Simulation summary

* Ba3 Si1 in Pnma: r2SCAN+rVV10 average partial charge on silicon by Bader partitioning -2.17 e